Q: What does CCSD(T)//PBE0-D3(BJ) give for the gas-phase reaction VMe4 + H2O → VMe3(OH) + CH4 (remark: not checked against measurements)?
A: The ΔH_298K for the reaction is -158.2 kJ/mol.

Q: What does r²SCAN-D4//PBE0-D3(BJ) give for the gas-phase reaction SnCl3(NHEt) → SnCl3(NH2) + C2H4 (remark: not checked against measurements)?
A: The ΔH_298K for the reaction is 73.9 kJ/mol.

Q: What does ωB97M(2)//PBE0-D3(BJ) give for the gas-phase reaction Cu(hfac)(vtms) → Cu(vtms) + hfac (hfac: hexafluoroacetylacetonate, vtms: vinyltrimethylsilane, SiC5H12) (remark: not checked against measurements)?
A: The ΔH_298K of reaction is 519.8 kJ/mol.

Q: What does r²SCAN-D4//PBE0-D3(BJ) give for the gas-phase reaction CH3C(CH2)CCH → CH2CCCH + CH3?
A: The ΔH_298K of reaction is 329.6 kJ/mol.

Q: What does ωB97M-V//ωB97X-D3(BJ) give for the gas-phase protolysis GeCl4 + CH3OH → GeCl3OCH3 + HCl?
A: The 298 K reaction enthalpy is 15.5 kJ/mol, the Gibbs free energy of reaction at 100 °C and 1 bar is 15.9 kJ/mol, the Gibbs free energy of reaction at 200 °C and 1 bar is 16.4 kJ/mol, the Gibbs free energy of reaction at 300 °C and 1 bar is 16.7 kJ/mol and the Gibbs free energy of reaction at 400 °C and 1 bar is 17.1 kJ/mol.

Q: What does ωB97M-V//PBE0-D3(BJ) in PySCF give for the gas-phase reaction Al(dmap)Cl2 → Al(CH3N(CH2)CH3)Cl2 + CH3CHO (dmap: 1-dimethylamino-2-propoxide) (remark: not checked against measurements)?
A: The ΔH_298K of reaction is 273.7 kJ/mol.

Q: What does r²SCAN+rVV10//PBE0-D3(BJ) give for the gas-phase reaction SiCl3OCH(CH2N(CH3)2)(CH3) → SiCl3OCH(CH2NCH3)(CH3) + CH3 (remark: not checked against measurements)?
A: The ΔH_298K of reaction is 276.3 kJ/mol.

Task: estimate the PBE0-D3(BJ)//ωB97X-D3(BJ) result for the gas-phase reaction MoO2Br2 + Si(OCH3)(OSiH3)3 → MoO(OSi(OSiH3)3)(CH3O)Br2 (second reactant: a molecular model of a methoxy group; surface modeled: silica) (remark: not checked against measurements).
Answer: 298 K reaction enthalpy -61.6 kJ/mol

Task: estimate the CCSD(T)//PBE0-D3(BJ) result for the gas-phase reaction SnMe(NMe2)3 + HF → SnMeF(NMe2)2 + HNMe2 (remark: not checked against measurements).
Answer: ΔH_298K for the reaction -61.5 kJ/mol

Q: What does ωB97M-V//ωB97X-D3(BJ) give for the gas-phase reaction HfF4 + N2H4 → Hf(NH2NH)F3 + HF (remark: this method missed its lab check on transition metals' reaction enthalpies)?
A: The 298 K reaction enthalpy is 58.2 kJ/mol, the Gibbs free energy of reaction at 100 °C and 1 bar is 61.5 kJ/mol, the Gibbs free energy of reaction at 200 °C and 1 bar is 62.3 kJ/mol, the Gibbs free energy of reaction at 300 °C and 1 bar is 62.8 kJ/mol and the Gibbs free energy of reaction at 400 °C and 1 bar is 63.1 kJ/mol.

Q: What does r²SCAN-D4//ωB97X-D3(BJ) give for the gas-phase oxidative addition of SiH2Cl2 to Ru(tmm)(CO)2 to give RuH(SiHCl2)(tmm)(CO)2 (tmm: trimethylenemethane) (remark: the same calculation in ωB97M-V missed its lab check on transition metals' reaction enthalpies; a species has a lower, rearranged form; the bond is only partly broken in the product)?
A: The 298 K reaction enthalpy is -126.8 kJ/mol.

Task: estimate the PBE0-D3(BJ)//ωB97X-D3(BJ) result for the insertion reaction SiH2Cl2 + SiF2 → SiHCl2SiHF2 in the gas phase.
Answer: 298 K reaction enthalpy -130.1 kJ/mol

Task: estimate the ωB97M(2)//PBE0-D3(BJ) result for the gas-phase reaction TiHCl3 → TiCl2 + HCl (remark: not checked against measurements).
Answer: ΔH_298K for the reaction 217.6 kJ/mol

Task: estimate the PBE0-D3(BJ) result for the gas-phase reaction TeH(NEt2) → TeH2 + EtN=CHMe (remark: not checked against measurements).
Answer: ΔH_298K for the reaction 27.0 kJ/mol and ΔS_rxn at 298 K and 1 bar 167 J/(mol K)

Q: What does ωB97M-V//ωB97X-D3(BJ) give for the gas-phase ligand exchange SiF4 + AlCl3 → SiClF3 + AlCl2F (remark: not checked against measurements)?
A: The 298 K reaction enthalpy is 29.7 kJ/mol, the Gibbs free energy of reaction at 100 °C and 1 bar is 21.7 kJ/mol, the Gibbs free energy of reaction at 200 °C and 1 bar is 19.5 kJ/mol, the Gibbs free energy of reaction at 300 °C and 1 bar is 17.2 kJ/mol and the Gibbs free energy of reaction at 400 °C and 1 bar is 15.0 kJ/mol.

Q: What does ωB97M-V//ωB97X-D3(BJ) give for the gas-phase reaction MoOF4 + SiH3NHSiH3 → MoO(N(SiH3)2)F3 + HF (second reactant: a molecular model of an imide bridge; surface modeled: silicon nitride) (remark: not checked against measurements)?
A: The 298 K reaction enthalpy is 33.2 kJ/mol, the Gibbs free energy of reaction at 100 °C and 1 bar is 44.8 kJ/mol, the Gibbs free energy of reaction at 200 °C and 1 bar is 48.1 kJ/mol, the Gibbs free energy of reaction at 300 °C and 1 bar is 51.3 kJ/mol and the Gibbs free energy of reaction at 400 °C and 1 bar is 54.4 kJ/mol.